Calculated properties

## CH₃C(CH₃)CH₃* → CH₃C(CH₂)CH₃* + H* on Ru(0001)
rev-vdW-DF2 results
remark: the saddle is mainly another motion than the bond's breaking
breaking C-H bond distance at the TS: 1.16 Å
imaginary frequency of the transition state (magnitude, rigid slab): 170 cm-1
net QTAIM charge on the adsorbate in the transition state: -0.13 e
ZPE difference between transition state and initial state: -0.05 eV